Computed values

hybrid DFT (HSE06) gives CdGaSbTe in R3m a calculated least direct gap of 0.69 eV.
DFT (r2SCAN) predicts that a (11-21)-oriented SmAuCd surface in P-62m, no. 189 has a surface energy of 1.02 J/m2.
DFT (r2SCAN) predicts that Rh3B in Cmcm, no. 63 has a net moment of 0.31 μB/atom.
DFT (r2SCAN) gives Ho3RhO6 in R-3, no. 148 a shear modulus of 54 GPa and a Young's modulus of 146 GPa.
r²SCAN+rVV10, averaged at 300 K predicts that monoclinic wolframite ScNbO4 has a mean hole mass of 3.01 mₑ.
r²SCAN+rVV10 predicts that a (201)-oriented Y4Se7 surface in P-42m, no. 111 has a surface energy of 0.73 J/m2.
DFT (r2SCAN) gives Cd2Ge2As3P in C2, no. 5 a volume of 24.5 Å³/atom.
HSE06+D3 predicts that SbAsSe3 in Pnma, no. 62 has a volume of 24.2 Å³/atom.